Calculated properties

C5H5Cs (Pnma, #62), p-type carriers by HSE06 + SOC (remark: The holes are so heavy that they may hop rather than move in bands, which the calculation assumes) → Seebeck coefficient (1e+18 cm⁻³ doping, 600 K) 846 uV/K, Seebeck coefficient (1e+19 cm⁻³ doping, 600 K) 647 uV/K, Seebeck coefficient (1e+20 cm⁻³ doping, 600 K) 449 uV/K, Seebeck coefficient (1e+21 cm⁻³ doping, 600 K) 249 uV/K
Mg2ZnN2 (I4/mmm, #139), p-type carriers by r²SCAN + SOC (remark: The undoped crystal's own electrons and holes change the coefficient by 10 μV/K or more up to 10¹⁸ per cm³ at 600 K and up to 10¹⁹ at 900 K, and the second set's often at heavier doping and lower temperature too. Those values, of which some even have their sign reversed, hang on the gap, and on giving electrons and holes the same relaxation time. r2SCAN usually makes a gap too narrow. HSE06 gives these bands a gap of 1.33 eV) → Seebeck coefficient (1e+18 cm⁻³ doping, 600 K) 632 uV/K, Seebeck coefficient (1e+19 cm⁻³ doping, 600 K) 565 uV/K, Seebeck coefficient (1e+20 cm⁻³ doping, 600 K) 369 uV/K, Seebeck coefficient (1e+21 cm⁻³ doping, 600 K) 178 uV/K
Ca3SiO5 (P63mc), holes by r²SCAN + SOC → Seebeck coefficient (1e+18 cm⁻³ doping, 600 K) 733 uV/K, Seebeck coefficient (1e+19 cm⁻³ doping, 600 K) 534 uV/K, Seebeck coefficient (1e+20 cm⁻³ doping, 600 K) 335 uV/K, Seebeck coefficient (1e+21 cm⁻³ doping, 600 K) 124 uV/K
CaIn2As2 (R-3m, #166), p-type carriers by HSE06 + SOC → Seebeck coefficient (1e+18 cm⁻³ doping, 600 K) 400 uV/K, Seebeck coefficient (1e+19 cm⁻³ doping, 600 K) 219 uV/K, Seebeck coefficient (1e+20 cm⁻³ doping, 600 K) 77 uV/K
TlAlCl4 (Pnma, #62), negative charge carriers (e⁻) by r²SCAN + SOC → Seebeck coefficient (1e+18 cm⁻³ doping, 600 K) -738 uV/K, Seebeck coefficient (1e+19 cm⁻³ doping, 600 K) -540 uV/K, Seebeck coefficient (1e+20 cm⁻³ doping, 600 K) -340 uV/K, Seebeck coefficient (1e+21 cm⁻³ doping, 600 K) -134 uV/K
ZnInGaTe2Se2 (C2, #5), negative charge carriers (e⁻) by r²SCAN + SOC → Seebeck coefficient (1e+18 cm⁻³ doping, 600 K) -441 uV/K, Seebeck coefficient (1e+19 cm⁻³ doping, 600 K) -250 uV/K, Seebeck coefficient (1e+20 cm⁻³ doping, 600 K) -96 uV/K
Ag2VO2(AsO4) (P-1, #2), p-type carriers by HSE06 + SOC (remark: The holes are so heavy that they may hop rather than move in bands, which the calculation assumes) → Seebeck coefficient (1e+18 cm⁻³ doping, 600 K) 796 uV/K, Seebeck coefficient (1e+19 cm⁻³ doping, 600 K) 598 uV/K, Seebeck coefficient (1e+20 cm⁻³ doping, 600 K) 399 uV/K, Seebeck coefficient (1e+21 cm⁻³ doping, 600 K) 202 uV/K
CuMo2SbO8 (C2/c, #15), negative charge carriers (e⁻) by HSE06 + SOC → Seebeck coefficient (1e+18 cm⁻³ doping, 600 K) -742 uV/K, Seebeck coefficient (1e+19 cm⁻³ doping, 600 K) -543 uV/K, Seebeck coefficient (1e+20 cm⁻³ doping, 600 K) -346 uV/K, Seebeck coefficient (1e+21 cm⁻³ doping, 600 K) -159 uV/K
churchite-(Y) (YPO4·2H2O), p-type carriers by HSE06 + SOC (remark: The holes are so heavy that they may hop rather than move in bands, which the calculation assumes) → Seebeck coefficient (1e+18 cm⁻³ doping, 600 K) 854 uV/K, Seebeck coefficient (1e+19 cm⁻³ doping, 600 K) 656 uV/K, Seebeck coefficient (1e+20 cm⁻³ doping, 600 K) 457 uV/K, Seebeck coefficient (1e+21 cm⁻³ doping, 600 K) 260 uV/K
GaAl(BO3)2 (R-3, #148), p-type carriers by r²SCAN + SOC → Seebeck coefficient (1e+18 cm⁻³ doping, 600 K) 813 uV/K, Seebeck coefficient (1e+19 cm⁻³ doping, 600 K) 615 uV/K, Seebeck coefficient (1e+20 cm⁻³ doping, 600 K) 418 uV/K, Seebeck coefficient (1e+21 cm⁻³ doping, 600 K) 231 uV/K
Li4P4O8N4H4·4H2O (P-1, #2), p-type carriers by HSE06 + SOC (remark: The holes are so heavy that they may hop rather than move in bands, which the calculation assumes) → Seebeck coefficient (1e+18 cm⁻³ doping, 600 K) 750 uV/K, Seebeck coefficient (1e+19 cm⁻³ doping, 600 K) 551 uV/K, Seebeck coefficient (1e+20 cm⁻³ doping, 600 K) 352 uV/K, Seebeck coefficient (1e+21 cm⁻³ doping, 600 K) 139 uV/K
MgIn2O4 (P4_122, #91), p-type carriers by HSE06 + SOC → Seebeck coefficient (1e+18 cm⁻³ doping, 600 K) 826 uV/K, Seebeck coefficient (1e+19 cm⁻³ doping, 600 K) 628 uV/K, Seebeck coefficient (1e+20 cm⁻³ doping, 600 K) 430 uV/K, Seebeck coefficient (1e+21 cm⁻³ doping, 600 K) 233 uV/K
Nb2Rh2InSb (I-42d), holes by r²SCAN + SOC (remark: The undoped crystal's own electrons and holes change the coefficient by 10 μV/K or more up to 10¹⁸ per cm³ at 600 K and up to 10¹⁹ at 900 K, and the second set's often at heavier doping and lower temperature too. Those values hang on the gap, and on giving electrons and holes the same relaxation time. HSE06 gives these bands a gap of 0.82 eV) → Seebeck coefficient (1e+18 cm⁻³ doping, 600 K) 342 uV/K, Seebeck coefficient (1e+19 cm⁻³ doping, 600 K) 338 uV/K, Seebeck coefficient (1e+20 cm⁻³ doping, 600 K) 174 uV/K, Seebeck coefficient (1e+21 cm⁻³ doping, 600 K) 67 uV/K
Ba2Ge5Si3O18 (P-6, #174), negative charge carriers (e⁻) by r²SCAN + SOC → Seebeck coefficient (1e+18 cm⁻³ doping, 600 K) -493 uV/K, Seebeck coefficient (1e+19 cm⁻³ doping, 600 K) -297 uV/K, Seebeck coefficient (1e+20 cm⁻³ doping, 600 K) -124 uV/K
BaSe2S (P-421m), holes by r²SCAN + SOC (remark: The undoped crystal's own electrons and holes change the coefficient by 10 μV/K or more up to 10¹⁸ per cm³ at 900 K, and the second set's often at heavier doping and lower temperature too. Those values hang on the gap, and on giving electrons and holes the same relaxation time. r2SCAN usually makes a gap too narrow. HSE06 gives these bands a gap of 1.86 eV) → Seebeck coefficient (1e+18 cm⁻³ doping, 600 K) 763 uV/K, Seebeck coefficient (1e+19 cm⁻³ doping, 600 K) 565 uV/K, Seebeck coefficient (1e+20 cm⁻³ doping, 600 K) 372 uV/K, Seebeck coefficient (1e+21 cm⁻³ doping, 600 K) 198 uV/K
BiCdS2Br (C2/m, #12), p-type carriers by r²SCAN + SOC → Seebeck coefficient (1e+18 cm⁻³ doping, 600 K) 715 uV/K, Seebeck coefficient (1e+19 cm⁻³ doping, 600 K) 518 uV/K, Seebeck coefficient (1e+20 cm⁻³ doping, 600 K) 325 uV/K, Seebeck coefficient (1e+21 cm⁻³ doping, 600 K) 151 uV/K
BaZr(BO3)2 (R-3c, #167), p-type carriers by r²SCAN + SOC → Seebeck coefficient (1e+18 cm⁻³ doping, 600 K) 733 uV/K, Seebeck coefficient (1e+19 cm⁻³ doping, 600 K) 535 uV/K, Seebeck coefficient (1e+20 cm⁻³ doping, 600 K) 338 uV/K, Seebeck coefficient (1e+21 cm⁻³ doping, 600 K) 151 uV/K
wurtzite CdSe (P63mc), electrons by HSE06 + SOC → Seebeck coefficient (1e+18 cm⁻³ doping, 600 K) -310 uV/K, Seebeck coefficient (1e+19 cm⁻³ doping, 600 K) -136 uV/K
Ca2BiSbO6 (R3), holes by r²SCAN + SOC → Seebeck coefficient (1e+18 cm⁻³ doping, 600 K) 771 uV/K, Seebeck coefficient (1e+19 cm⁻³ doping, 600 K) 573 uV/K, Seebeck coefficient (1e+20 cm⁻³ doping, 600 K) 374 uV/K, Seebeck coefficient (1e+21 cm⁻³ doping, 600 K) 175 uV/K
ZnAlON (Pca2_1, #29), negative charge carriers (e⁻) by HSE06 + SOC → Seebeck coefficient (1e+18 cm⁻³ doping, 600 K) -426 uV/K, Seebeck coefficient (1e+19 cm⁻³ doping, 600 K) -234 uV/K, Seebeck coefficient (1e+20 cm⁻³ doping, 600 K) -82 uV/K
AgSbS (Pnma, #62), p-type carriers by r²SCAN + SOC (remark: The undoped crystal's own electrons and holes change the coefficient by 10 μV/K or more up to 10¹⁸ per cm³ at 300 K, up to 10¹⁹ at 600 K and up to 10²⁰ at 900 K, and the second set's often at heavier doping and lower temperature too. Those values, of which some even have their sign reversed, hang on the gap, and on giving electrons and holes the same relaxation time. r2SCAN usually makes a gap too narrow. HSE06 gives these bands a gap of 0.70 eV) → Seebeck coefficient (1e+18 cm⁻³ doping, 600 K) -21 uV/K, Seebeck coefficient (1e+19 cm⁻³ doping, 600 K) 196 uV/K, Seebeck coefficient (1e+20 cm⁻³ doping, 600 K) 164 uV/K, Seebeck coefficient (1e+21 cm⁻³ doping, 600 K) 79 uV/K
Sr3ZnPtO6 (R-3c), holes by r²SCAN + SOC → Seebeck coefficient (1e+18 cm⁻³ doping, 600 K) 770 uV/K, Seebeck coefficient (1e+19 cm⁻³ doping, 600 K) 571 uV/K, Seebeck coefficient (1e+20 cm⁻³ doping, 600 K) 372 uV/K, Seebeck coefficient (1e+21 cm⁻³ doping, 600 K) 168 uV/K
IrAsS4 (C2/m), electrons by r²SCAN + SOC (remark: The undoped crystal's own electrons and holes change the coefficient by 10 μV/K or more up to 10¹⁹ per cm³ at 600 K and up to 10¹⁹ at 900 K, and the second set's often at heavier doping and lower temperature too. Those values hang on the gap, and on giving electrons and holes the same relaxation time. r2SCAN usually makes a gap too narrow. HSE06 gives these bands a gap of 0.91 eV) → Seebeck coefficient (1e+18 cm⁻³ doping, 600 K) -201 uV/K, Seebeck coefficient (1e+19 cm⁻³ doping, 600 K) -234 uV/K, Seebeck coefficient (1e+20 cm⁻³ doping, 600 K) -104 uV/K, Seebeck coefficient (1e+21 cm⁻³ doping, 600 K) -62 uV/K
wurtzite InSb (P63mc), holes by r²SCAN + SOC (remark: The undoped crystal's own electrons and holes change the coefficient by 10 μV/K or more up to 10¹⁹ per cm³ at 300 K, up to 10¹⁹ at 600 K and up to 10¹⁹ at 900 K, and the second set's often at heavier doping and lower temperature too. Those values, of which some even have their sign reversed, hang on the gap, and on giving electrons and holes the same relaxation time. r2SCAN can close a real gap. HSE06 gives these bands a gap of 0.12 eV) → Seebeck coefficient (1e+18 cm⁻³ doping, 600 K) -58 uV/K, Seebeck coefficient (1e+19 cm⁻³ doping, 600 K) 150 uV/K, Seebeck coefficient (1e+20 cm⁻³ doping, 600 K) 132 uV/K
Ca2Al2O5 (Ima2, #46), p-type carriers by HSE06 + SOC → Seebeck coefficient (1e+18 cm⁻³ doping, 600 K) 654 uV/K, Seebeck coefficient (1e+19 cm⁻³ doping, 600 K) 456 uV/K, Seebeck coefficient (1e+20 cm⁻³ doping, 600 K) 258 uV/K, Seebeck coefficient (1e+21 cm⁻³ doping, 600 K) 81 uV/K
RbAl(SO4)2 (P-3m1, #164), p-type carriers by r²SCAN + SOC → Seebeck coefficient (1e+18 cm⁻³ doping, 600 K) 843 uV/K, Seebeck coefficient (1e+19 cm⁻³ doping, 600 K) 645 uV/K, Seebeck coefficient (1e+20 cm⁻³ doping, 600 K) 446 uV/K, Seebeck coefficient (1e+21 cm⁻³ doping, 600 K) 247 uV/K
B2 TiRu (Pm-3m, #221), negative charge carriers (e⁻) by HSE06 + SOC → Seebeck coefficient (1e+18 cm⁻³ doping, 600 K) 4 uV/K, Seebeck coefficient (1e+19 cm⁻³ doping, 600 K) 4 uV/K, Seebeck coefficient (1e+20 cm⁻³ doping, 600 K) 3 uV/K, Seebeck coefficient (1e+21 cm⁻³ doping, 600 K) 2 uV/K
KDyS2 (R-3m, #166), p-type carriers by r²SCAN + SOC → Seebeck coefficient (1e+18 cm⁻³ doping, 600 K) 632 uV/K, Seebeck coefficient (1e+19 cm⁻³ doping, 600 K) 435 uV/K, Seebeck coefficient (1e+20 cm⁻³ doping, 600 K) 249 uV/K, Seebeck coefficient (1e+21 cm⁻³ doping, 600 K) 105 uV/K
Ca2Ga2SiO6(OH)2 (I-42m, #121), negative charge carriers (e⁻) by HSE06 + SOC → Seebeck coefficient (1e+18 cm⁻³ doping, 600 K) -482 uV/K, Seebeck coefficient (1e+19 cm⁻³ doping, 600 K) -287 uV/K, Seebeck coefficient (1e+20 cm⁻³ doping, 600 K) -116 uV/K
YCuMgSe3 (P21/m), electrons by HSE06 + SOC → Seebeck coefficient (1e+18 cm⁻³ doping, 600 K) -494 uV/K, Seebeck coefficient (1e+19 cm⁻³ doping, 600 K) -298 uV/K, Seebeck coefficient (1e+20 cm⁻³ doping, 600 K) -124 uV/K
Ca4Al2Si2O11 (C2, #5), negative charge carriers (e⁻) by r²SCAN + SOC → Seebeck coefficient (1e+18 cm⁻³ doping, 600 K) -502 uV/K, Seebeck coefficient (1e+19 cm⁻³ doping, 600 K) -307 uV/K, Seebeck coefficient (1e+20 cm⁻³ doping, 600 K) -134 uV/K, Seebeck coefficient (1e+21 cm⁻³ doping, 600 K) -56 uV/K
Ge3SeS2 (P2_1/m, #11), negative charge carriers (e⁻) by HSE06 + SOC → Seebeck coefficient (1e+18 cm⁻³ doping, 600 K) -507 uV/K, Seebeck coefficient (1e+19 cm⁻³ doping, 600 K) -315 uV/K, Seebeck coefficient (1e+20 cm⁻³ doping, 600 K) -163 uV/K, Seebeck coefficient (1e+21 cm⁻³ doping, 600 K) -94 uV/K